Calculated properties

Crystal; Case; Theory; Remark; Result
methyl-terminated amorphous SiO2 with residual OH (2.8 Si-CH3 and 1.4 OH per nm²), a model of SiOCH; dicarbonyl(methylcyclopentadienyl)(nitrosyl)molybdenum adsorbed, 1.45 nm² supercell; transition-state theory on rev-vdW-DF2//r2SCAN+rVV10; "not checked against measurements; one patch of a glass that a learned potential made; the slab may have a lower form"; "E_a(molecular desorption, 250 °C) in the Arrhenius rate law 0.62 eV; log10 of the rate coefficient for molecular desorption in s⁻¹ at 150 °C 11.2; log10 of the rate coefficient for molecular desorption in s⁻¹ at 250 °C 12.6"
a-Si3N4 with an areal density of 4.3 per nm² for NH2 and 4.3 per nm² for NH; isopropanol adsorbed, 1.16 nm² supercell; transition-state theory on HSE06-D3(BJ)//r2SCAN+rVV10; "not checked against measurements; one patch of a glass that a learned potential made; the slab has a lower form"; "E_a(molecular desorption, 250 °C) in the Arrhenius rate law 0.81 eV; log10 of the rate coefficient for molecular desorption in s⁻¹ at 150 °C 7.2; log10 of the rate coefficient for molecular desorption in s⁻¹ at 250 °C 9.0; log10 of the rate coefficient for molecular desorption in s⁻¹ at 350 °C 10.3; log10 of the rate coefficient for molecular desorption in s⁻¹ at 450 °C 11.2"
bare Mo(110) surface; "MoO2Cl2 adsorbed on a full inhibitor layer of methoxytrimethylsilane (bound by SiMe3(OMe) → SiC4H11O* + ½ H2; 2.6 per nm²), less one molecule per cell,, 1.54 nm² supercell"; transition-state theory on optB88-vdW//r2SCAN+rVV10; "not checked against measurements; with estimated vibrations"; "E_a(molecular desorption, 400 °C) in the Arrhenius rate law 5.00 eV; log10 of the rate coefficient for molecular desorption in s⁻¹ at 250 °C -30.0; log10 of the rate coefficient for molecular desorption in s⁻¹ at 400 °C -19.2; log10 of the rate coefficient for molecular desorption in s⁻¹ at 550 °C -12.4"
bare W(110) surface; "(diisopropylamino)silane adsorbed on a full inhibitor layer of butanethiol (bound by BuSH → C4H9* + S* + ½ H2; 2.7 per nm²), less one molecule per cell,, 1.48 nm² supercell"; transition-state theory on r2SCAN+rVV10; "not checked against measurements; with estimated vibrations"; "E_a(molecular desorption, 250 °C) in the Arrhenius rate law 3.16 eV; lg(A/s⁻¹) for desorption of the undissociated molecule, T = 250 °C 18.7; log10 of the rate coefficient for molecular desorption in s⁻¹ at 150 °C -19.0; log10 of the rate coefficient for molecular desorption in s⁻¹ at 250 °C -11.7; log10 of the rate coefficient for molecular desorption in s⁻¹ at 350 °C -6.9"
amorphous Al2O3 with 7.2 OH/nm²; "GaCl3 adsorbed on a full inhibitor layer of (dimethylamino)trimethylsilane (bound by SiMe3(NMe2) + H* → SiC3H9* + C2H7N; 2.7 per nm²), 1.11 nm² supercell"; transition-state theory on rev-vdW-DF2//r2SCAN+rVV10; "not checked against measurements; one patch of a glass that a learned potential made; the slab has a lower form; with estimated vibrations"; "E_a(molecular desorption, 250 °C) in the Arrhenius rate law 1.08 eV; log10 of the rate coefficient for molecular desorption in s⁻¹ at 150 °C 5.2; log10 of the rate coefficient for molecular desorption in s⁻¹ at 250 °C 7.7; log10 of the rate coefficient for molecular desorption in s⁻¹ at 350 °C 9.3"
amorphous HfO2 with 6.7 OH/nm²; "(cyclopentadienyl)tris(dimethylamido)hafnium adsorbed on a full inhibitor layer of acetic acid (bound by AcOH + OH* → C2H3O2* + H2O; 6.7 per nm²), less one molecule per cell,, 1.19 nm² supercell"; transition-state theory on HSE06-D3(BJ)//r2SCAN+rVV10; "not checked against measurements; a better pose may have been missed; one patch of a glass that a learned potential made; with estimated vibrations"; "E_a(molecular desorption, 250 °C) in the Arrhenius rate law 0.71 eV; log10 of the rate coefficient for molecular desorption in s⁻¹ at 150 °C 10.7; log10 of the rate coefficient for molecular desorption in s⁻¹ at 250 °C 12.3"
bare TiN(100); "MoOCl4 adsorbed on a full inhibitor layer of acetic acid (bound by AcOH → C2H3O2* + ½ H2; 5.6 per nm²), 1.78 nm² cell"; transition-state theory on optB88-vdW//r2SCAN+rVV10; "not checked against measurements; each molecule is taken to wait as the bound ion; the adsorbed precursor is ionized, so this holds only at about one per cell; with estimated vibrations"; "E_a(molecular desorption, 400 °C) in the Arrhenius rate law 1.83 eV; log10 of the rate coefficient for molecular desorption in s⁻¹ at 250 °C -1.1; log10 of the rate coefficient for molecular desorption in s⁻¹ at 400 °C 2.9; log10 of the rate coefficient for molecular desorption in s⁻¹ at 550 °C 5.3"
amorphous Ta2O5 with 4.7 OH/nm²; "MoCl5 adsorbed on a full inhibitor layer of aniline (bound by aniline + OH* → C6H6N* + H2O; 3.9 per nm²), 1.27 nm² supercell"; transition-state theory on HSE06-D3(BJ)//r2SCAN+rVV10; "not checked against measurements; its electronic state is in doubt; one patch of a glass that a learned potential made; the adsorbed precursor is ionized, so this holds only at about one per cell; the slab has a lower form; with estimated vibrations"; "E_a(molecular desorption, 400 °C) in the Arrhenius rate law 0.87 eV; log10 of the rate coefficient for molecular desorption in s⁻¹ at 250 °C 8.0; log10 of the rate coefficient for molecular desorption in s⁻¹ at 400 °C 9.9; log10 of the rate coefficient for molecular desorption in s⁻¹ at 550 °C 11.1"